Computed values

Compound; Space group; Theory; Remark; Result
CuZn2AlSe4; I-42m; PET-OMat-S (machine-learned potential); -; bulk modulus 60 GPa
orthorhombic Ta2Nb2Mn; Fmmm, #69; LDA; -; density of states within about 0.4 eV of the Fermi level 0.912 states/eV per atom
Sr3Ag2Cu2P4; P-3m1; r2SCAN; -; volume 22 Å³ per atom
tetragonal TiSi3C4; P-4m2, #115; PET-OMat-S (machine-learned potential); -; "lowest optical phonon at the zone centre (negative if imaginary) 169.0 cm⁻¹; mean lattice thermal conductivity at 300 K 113.5 W/(m K); lattice thermal conductivity across the c axis at 300 K 139.9 W/(m K); lattice thermal conductivity along the c axis at 300 K 60.78 W/(m K); mean lattice thermal conductivity at 300 K with a single isotope of each element 126.3 W/(m K)"
Ti2SnS5Te; P1; optB86b-vdW; -; density of states within about 0.2 eV of the Fermi level 0.228 states/eV per atom
tetragonal HfPtO4; I41md, #109; WC; without LO-TO splitting; highest zone-center phonon 781 cm⁻¹
Al4Sb3As; P-43m; HSE06; -; calculated band gap 1.4 eV
tetragonal LaPtAu2; I4/mmm, #139; r2SCAN+SOC; -; "density of states within about 0.2 eV of the Fermi level 0.422 states/eV per atom; mean Fermi velocity 4.938 10⁵ m/s"
tetragonal AgCuSc2S4; I-42m, #121; HISS; -; volume 23 Å³ per atom
tetragonal CaMgPtGe2; I-4m2, #119; SOGGA11; -; formation energy -0.8 eV per atom
monoclinic Li3Tl2Br5; C2/m, #12; PBEsol; without LO-TO splitting; highest zone-center phonon 344 cm⁻¹
tetragonal Al6As5Sb; P-4m2, #115; r2SCAN; doubtful; electron effective mass 0.30 electron masses